At the MS2 level, Sn2Si7C3 (space group Cm) (remark: doubtful: it includes the strain energy of another functional's geometry) shows a formation energy of 0.45 eV/atom.

At the r2SCAN+D3(BJ) level, an ultrathin sheet of neptunium(III) iodide (space group Cmcm, No. 63) (1 layer) shows an electron affinity of 4.14 eV.

At the r²SCAN level, the Ag_Ir defect in Cu3Au-type TiIr3 (1 in 24) shows a lattice constant a of 3.857 Å, a mean distance from the doped site to its 12 nearest neighbours of 2.762 Å and a change in volume per atom of 0.495 %.

According to r²SCAN, Hg substituting for Au in AuNiSb (space group F-43m) (1 in 8) has a lattice constant a of 6.052 Å, a mean distance from the doped site to its 4 nearest neighbours of 2.618 Å and a change in volume per atom of 0.969 %.

At the GGA-PBEsol level, a (0 0 1)-oriented surface of CaMn4Ge6 (space group I-42m, No. 121) (4.4 Å film) shows a magnetic moment of 0.89 μB/atom.

At the PBEsol+DMFT level, the Zr_Ca defect in infinite-layer CaCuO2 (1 in 8) shows a largest lasting moment of a d shell in the paramagnet of 0.097 μB and a largest instantaneous moment of a d shell of 0.666 μB.

At the GGA-PBEsol level, Sn3Te (space group P4/mmm, No. 123) shows a density of states within about 0.2 eV of the Fermi level of 0.452 states/eV per atom.

At the rVV10 level, BaAu3Ge (space group P4/nmm, No. 129) shows a density of states within about 0.4 eV of the Fermi level of 0.383 states/eV per atom.